Computed values

[MS1] hexagonal InZrY [#194]: ΔEf = -0.3 eV atom⁻¹
[LDA] scheelite-type lutetium orthovanadate [#88] (remark: doubtful: it includes the strain energy of another functional's geometry): ΔEf = -3.3 eV atom⁻¹
[PET-OMAD-S (machine-learned potential)] orthorhombic AlMoSi [#43]: ΔEf = -0.5 eV atom⁻¹
[optB88-vdW] Ba2Sr4Se3Te3 [C2/m] (remark: doubtful: it includes the strain energy of another functional's geometry): ΔEf = -2.0 eV atom⁻¹
[SevenNet-0 (machine-learned potential)] rhombohedral CdSiO3 (cadmium metasilicate) [#148]: ΔEf = -2.0 eV atom⁻¹; vs expt.: CdSiO3 (phase not stated): formation enthalpy -1189 kJ/mol (298 K)
[HSE06] hexagonal Ga3PdSr2 [#187] (remark: doubtful: it includes the strain energy of another functional's geometry): ΔEf = -0.6 eV atom⁻¹
[PBEsol] orthorhombic PtMo3Nb3Ta [#47]: ΔEf = -0.2 eV atom⁻¹
[PBEsol] tetragonal AlCo2Ta [#123]: ΔEf = -0.4 eV atom⁻¹
[HSE06] hexagonal NiTaGe [#186]: ΔEf = -0.4 eV atom⁻¹
[PBEsol] orthorhombic HfGeO4 (hafnium germanate) [#65]: ΔEf = -2.6 eV atom⁻¹
[RPA@r2SCAN] rhombohedral ordered LiMg0.5Cd0.5N [#160]: ΔEf = -0.4 eV atom⁻¹
[r2SCAN] cubic RuCa4 [#221]: ΔEf = 0.2 eV atom⁻¹
[SCAN] AuCaBi [F-43m]: ΔEf = -0.9 eV atom⁻¹
[SevenNet-0 (machine-learned potential)] tetragonal AlPt5Hf [#123]: ΔEf = -0.9 eV atom⁻¹
[LDA] orthorhombic B5N2P2As [#44] (remark: doubtful: it includes the strain energy of another functional's geometry): ΔEf = -0.3 eV atom⁻¹
[r2SCAN+rVV10] GaAl2BP4 [Pmm2]: ΔEf = -0.5 eV atom⁻¹
[RPA@r2SCAN] Y2SiSe [P4/mmm]: ΔEf = -1.5 eV atom⁻¹
[MACE-MPA-0 (machine-learned potential)] tetragonal Pt4Nb3 [#139]: ΔEf = -0.6 eV atom⁻¹
[SevenNet-l3i5 (machine-learned potential)] hexagonal Al3MnTiZr2 [#183] (remark: doubtful: this method may have relaxed the cell to another structure than the given one): ΔEf = -0.3 eV atom⁻¹
[BEEF-vdW] tetragonal Ir8MoCr [#83]: ΔEf = -0.1 eV atom⁻¹
[LDA] half-Heusler PdYSb: ΔEf = -1.2 eV atom⁻¹
[SOGGA] cubic NaCs3S [#221]: ΔEf = -0.5 eV atom⁻¹
[WC] trigonal ordered W1.5Mo0.5AlC [#156]: ΔEf = -0.1 eV atom⁻¹
[PBEsol] CaCd2Zn2Se5 [R3m]: ΔEf = -0.8 eV atom⁻¹
[rev-vdW-DF2] monoclinic Pb5SrTe6 [#12] (remark: doubtful: it includes the strain energy of another functional's geometry): ΔEf = -0.6 eV atom⁻¹
[PET-OMat-S (machine-learned potential)] orthorhombic ordered Ta1.5Nb0.5W3Ni [#71]: ΔEf = 0.1 eV atom⁻¹
[MACE-MPA-0 (machine-learned potential)] orthorhombic Ga2InRu6Hf3 [#71]: ΔEf = -0.6 eV atom⁻¹
[HSE06] tetragonal In4Sr [#139]: ΔEf = -0.3 eV atom⁻¹
[PBEsol+D3(BJ)] Ba2H2BrI [P4mm]: ΔEf = -1.8 eV atom⁻¹
[HSE06] FrFeF6 [R-3]: ΔEf = -2.2 eV atom⁻¹
[HSE06] tetragonal ordered Cs0.5Rb0.5AgSe [#99] (remark: doubtful: it includes the strain energy of another functional's geometry): ΔEf = -0.8 eV atom⁻¹
[MS1] cubic AlRhTiMg [#216]: ΔEf = -0.6 eV atom⁻¹